First-principles data

* MgNiO$_2$ (space group Pmmm), Fe incorporated on the Ni sublattice ($\mathrm{Fe_{Ni}}$), 1 in every 8 substituted: HSE06 calculated ε(lowest unoccupied) − ε(highest occupied) 2.905 eV, net μ$_{spin}$ per cell 2 Bohr magnetons, largest local magnetic moment (spin contribution) 3.532 Bohr magnetons
* ScTiIr (space group Pnma): HSE12s calculated band gap 0.00 eV
* Rb$_2$HOCl (space group P2$_1$/m): HSE12s calculated band gap 5.36 eV
* Cs$_2$AgCl (space group Cmcm), (001) facet, film thickness 9.8 Å: PBEsol valence band maximum below the vacuum level 2.08 eV
* CaNi$_2$In$_2$ (space group C2/m), (010) facet, film thickness 8.0 Å: MACE-MPA-0 (machine-learned potential) surface energy 0.88 J m⁻²
* Tl$_2$MnSiSe$_4$ (space group I$\bar{4}$2m), (100) facet, film thickness 7.9 Å: vdW-DF-cx (remark: not the ground state) magnetization M 0.62 Bohr magnetons per atom
* YScO$_3$ (space group Imma), Ba incorporated on the Y sublattice ($\mathrm{Ba_{Y}}$), dopant: Ba, 25%: AM05 net μ$_{spin}$ per cell 0.958 Bohr magnetons, largest local magnetic moment (spin contribution) 0.378 Bohr magnetons
* GaAlSe3 (space group Cmc21), sheet, 3 layers: rVV10 CBM depth below vacuum 4.58 eV
* MnS$_2$, Fe incorporated on the Mn sublattice ($\mathrm{Fe_{Mn}}$) in a sheet, dopant: Fe, 14.3%: r2SCAN thickness excluding van der Waals radii 2.620 Å, mean dopant-site bond length (CN = 6) 2.305 Å, relative change in area per atom -0.695 %
* W$_4$Mo$_3$ (space group C2/m), (110) facet, film thickness 13.0 Å: r2SCAN surface energy 3.64 J m⁻²
* Hf$_3$Zr$_3$IrSb$_2$ (space group P31m): HSEsol near-Fermi-level density of states (DOS, window half-width ≈ 0.4 eV) 0.515 states/eV per atom
* CoCu$_8$ (space group I4/mmm): MEAM (force field) lowest Γ-point phonon frequency excluding acoustic modes (imaginary reported as negative) 135.1 cm⁻¹
* HfTi$_2$VSi$_8$ (space group P1), neutral antisite vanadium on the Si sublattice (next to 2 Hf, 2 Si, 2 Ti and 2 V), pure-element reservoirs, 36-atom supercell: r2SCAN+SOC (remark: doubtful: it includes the strain energy of another functional's geometry) energy of formation 0.63 eV
* Rh2ZnIn5 (space group P42/m), neutral Zn-on-In antisite (2-fold site), 32-atom cell: HSE06 near-Fermi-level density of states (DOS, window half-width ≈ 0.4 eV) 0.266 states/eV per atom
* HfZrS$_3$Te (space group P$\bar{3}$m1), neutral antisite S on the Hf sublattice ($\mathrm{S_{Hf}}$), pure-element reservoirs, 36-atom supercell: MACE-MPA-0 (machine-learned potential) (remark: doubtful: it includes the strain energy of another functional's geometry) energy of formation 6.68 eV
* Cu$_2$SnTe$_3$ (space group Cc): PBEsol calculated band gap 0.00 eV
* NbPd (space group P4/mmm): r2SCAN near-Fermi-level density of states (DOS, window half-width ≈ 0.2 eV) 0.800 states/eV per atom, mean Fermi speed 5.142 10⁵ m/s
* Zr$_4$FeGa (space group P4/mcc), (110) facet, film thickness 13.7 Å: HISS calculated band gap 0.00 eV
* YScAu$_2$Ga$_2$ (space group P$\bar{3}$m1), (11$\bar{2}$0) facet, film thickness 6.6 Å: optB88-vdW near-Fermi-level density of states (DOS, window half-width ≈ 0.2 eV) 0.825 states/eV per atom
* Li2NiCuO4 (space group P2/m), Ag substituting for Ni, 1 in 4: HSE06 substitution energy 4.27 eV
* RbGaSbH (space group P3m1), (11$\bar{2}$0) facet, film thickness 4.4 Å: HISS CBM depth below vacuum 2.40 eV
* La$_3$AlO$_6$ (space group Cmc2$_1$), P incorporated on the O sublattice ($\mathrm{P_{O}}$) (site 3 of 4), 1 in every 24 substituted: DD-RSH-CAM (remark: doubtful) calculated largest eigenvalue gap in the neighborhood of the Fermi level 2.690 eV
* DyNi₄Cd (space group F4̄3m, #216), substitutional La impurity at the Dy site (La_Dy), 1 in 4: PBEsol (remark: not the ground state) unit cell dimension a 6.947 Å, mean dopant-site bond length (CN = 16) 2.951 Å, change in average atomic volume 1.798 %
* TiCuGeSi (space group P4/nmm): r2SCAN unit cell dimension a 3.607 Å, c-axis lattice parameter 8.724 Å
* Hf4AlP (space group I422), (100) surface, 9.8 Å film: r2SCAN average nearest-neighbor distance 2.678 Å, z$_{max}$ − z$_{min}$ of the slab's atomic positions 8.226 Å, minimum distance between any two atoms 2.591 Å
* Cu$_4$Cd$_3$SnBi$_4$ (space group P$\bar{4}$3m): MS-PBEl formation energy per atom 0.06 eV/atom
* Y$_3$IrPtAgIn$_3$ (space group P3), neutral native In interstitial ($\mathrm{In_{i}}$), pure-element reservoirs, 27-atom supercell: BEEF-vdW (remark: doubtful: it includes the strain energy of another functional's geometry) energy of formation 2.68 eV
* Sr4Cu3Pd (space group Pm): PET-MAD-S 1.6 (machine-learned potential) average volume per atom 31.8 Å³ per atom
* BaAl$_2$Sn$_2$ (space group I4/mmm): PBEsol near-Fermi-level density of states (DOS, window half-width ≈ 0.2 eV) 0.349 states/eV per atom, shear modulus (VRH average) 12.76 GPa, Young's modulus (Voigt–Reuss–Hill average) 34.91 GPa, second-order elastic constant C$_{11}$ 57.91 GPa, second-order elastic constant C$_{12}$ 35.67 GPa, second-order elastic constant C$_{13}$ 37.95 GPa
* ZrPtSSe$_3$, two-dimensional crystal: r2SCAN (remark: doubtful) CBM depth below vacuum 4.84 eV
* HfGa2-type TiAl$_2$, Ta incorporated on the Ti sublattice ($\mathrm{Ta_{Ti}}$), 1 in every 8 substituted: HSE06 near-Fermi-level density of states (DOS, window half-width ≈ 0.4 eV) 0.345 states/eV per atom
* cotunnite-type MnF$_2$, (001) facet, film thickness 3.4 Å: HSE06 (remark: not the ground state) surface energy 0.05 J m⁻²